When antimony-site sulfur (site 2 of 4) in monoclinic GaIn3Sb4 (space group Cm) (S doping level: 12.5%) is calculated with optB88-vdW, the computed electronic gap between occupied and empty levels is 0.000 eV.
When a (10-11)-oriented surface of ε-In2S3 (5.5 Å thin film) is calculated with GGA-PBE, the surface energy per unit area is 0.27 J/m^2.
When a (0 1 0)-oriented surface of orthorhombic TiGeO4 (space group Cmmm) (12.9 Å thin film) is calculated with HSE06 hybrid DFT, the VBM depth below vacuum is 8.87 eV.
When a (1 1 0)-oriented surface of fct PtCo (7.5 Å thin film) is calculated with GGA-PBEsol, the vacuum work function is 5.19 eV.
When a (1 0 0)-oriented surface of monoclinic TiZrO4 (space group C2/m) (5.1 Å thin film) is calculated with GGA-PBE, the surface energy per unit area is 1.06 J/m^2.
We ran GGA-PBE on the (010) surface of Ga3AlS6 (space group Cm) (5.5 Å film) and found that its mean nearest-neighbour distance is 2.268 Å, its film thickness (nucleus to nucleus) is 6.425 Å and its minimum interatomic distance is 2.196 Å.
We ran r2SCAN meta-GGA on monoclinic MoNbTa2C3 (space group Pm) and found that its density of electronic states g(E) within roughly 0.4 eV on either side of the Fermi level is 0.353 states/eV per atom and its mixing enthalpy with respect to R3m Ta2Nb2C3 and R3m Ta2Mo2C3 is -6.804 meV/atom.
When the neutral lanthanum self-interstitial in cubic LaB6 (space group Pm-3m) (28 atoms/cell) is calculated with PBE+D3(BJ), the density of electronic states g(E) within roughly 0.4 eV on either side of the Fermi level is 0.188 states/eV per atom.
When orthorhombic MoTiP (space group Pmn21) is calculated with WC, the density of electronic states g(E) within roughly 0.4 eV on either side of the Fermi level is 0.579 states/eV per atom.
When zirconium-site antimony in orthorhombic Zr2TiHfO8 (space group C222) (substituted fraction x = 1/6) is calculated with HSE03, the computed maximum gap around the Fermi energy is 3.461 eV, the computed electronic gap between occupied and empty levels is 0.645 eV, the total spin magnetic moment of the cell is 1 μ_B and the maximum site-projected spin moment is 0.189 μ_B.
We ran GGA-PBEsol on a (10-10)-oriented surface of hexagonal NiPdSi (space group P-62m) (10.7 Å thin film) (remark: doubtful: it includes the strain energy of another functional's geometry) and found that its surface energy per unit area is 2.18 J/m^2.
When a (11-20)-oriented surface of rhombohedral Al2In3P2As3 (space group R3m) (8.3 Å thin film) is calculated with r2SCAN meta-GGA, the mean nearest-neighbour distance is 2.452 Å, the film thickness (nucleus to nucleus) is 7.156 Å and the minimum interatomic distance is 2.314 Å.
We ran PBE+D3(BJ) on Sb substituting for Se (site 1 of 2) in Mo2SSe2Te (space group P3m1) (1 in 8) and found that its energy of substitution is 1.81 eV.
We ran r2SCAN meta-GGA on a (1 1 0)-oriented surface of half-Heusler BiCoZr (4.4 Å thin film) and found that its surface energy per unit area is 1.44 J/m^2.
When trigonal Ga4In2Au3 (space group P-3m1) is calculated with GGA-PBE, the density of electronic states g(E) within roughly 0.4 eV on either side of the Fermi level is 0.318 states/eV per atom.
We ran GGA-PBEsol on platinum-site silver (11-fold site) in trigonal Pt2Si (space group P31m) (substituted fraction x = 1/18) and found that its density of electronic states g(E) within roughly 0.4 eV on either side of the Fermi level is 0.141 states/eV per atom.
We ran r2SCAN meta-GGA on a (1 1 0)-oriented surface of face-centered cubic Li (9.2 Å thin film) and found that its density of electronic states g(E) within roughly 0.2 eV on either side of the Fermi level is 0.528 states/eV per atom.
We ran DFT-LDA on the (001) surface of HfGeO4 (space group I41/a) (7.9 Å film) (remark: doubtful: it includes the strain energy of another functional's geometry) and found that its surface energy per unit area is 1.55 J/m^2.
We ran GGA-PBE on orthorhombic Rb3Cs3O2Br2 (space group Fmmm) and found that its avg. distance from Cs to its 2 NNs is 2.943 Å.
When Ta substituting for Mo (site 4 of 4) in Mo4IrPt3 (space group Pmm2) (12.5% Ta) is calculated with DFT-LDA, the length of lattice vector a is 2.725 Å, the unit-cell edge length b is 4.441 Å, the c is 9.744 Å, the mean distance between the dopant and its 12 nearest neighbours is 2.758 Å and the volume change per atom is 0.891 %.
When the (11-20) surface of InGaPAs (space group R3m) (4.1 Å film) is calculated with HSE06@PBE, the computed E_gap is 2.39 eV.
We ran GGA-PBE on sulfur-site phosphorus in a sheet of Ta4SeS (substituted fraction x = 1/4) and found that its computed electronic gap between occupied and empty levels is 0.000 eV.
When silicon-site germanium in low quartz (SiO2) (substituted fraction x = 1/9) is calculated with LAK, the computed maximum gap around the Fermi energy is 6.095 eV and the computed electronic gap between occupied and empty levels is 6.095 eV. When undoped SiO2 (quartz, P3121) is measured, the band gap is 9.0 eV (approximate).
We ran PBE+D3 on a (1 0 0)-oriented surface of beta-Ga2O3 (17.9 Å thin film) and found that its VBM depth below vacuum is 7.01 eV.